Calculated properties

Crystal; Space group; System; Functional; Remark; Lowest ω_opt(Γ) (< 0 if imaginary) [1/cm]
ordered In0.5Ga0.5Se; P-3m1; -; optB88-vdW; doubtful: the result may have an error that comes from the set-up or the analysis; -56.56
InBN2; P3m1; -; LAK; -; 48.15
spinel MgAl2S4; -; -; PET-MAD-S 1.6 (machine-learned potential); -; 138.6
AgMn4O8; R-3m; -; PET-OMat-S (machine-learned potential); -; -260.6
ordered In0.5Ga0.5As; P3m1; -; PBEsol; -; 44.22
ScSnInC2; P-4m2; -; PBE; -; -39.30
Al2O3; R3m; -1.2% uniaxial strain along [0001]; PET-MAD-S 1.6+D3(BJ) (machine-learned potential); -; 237.5
ordered Hf0.25Zr0.75O2; Pmm2; +0.8% biaxial strain in the (100) plane; PET-MAD-S 1.6+D3(BJ) (machine-learned potential); -; 29.79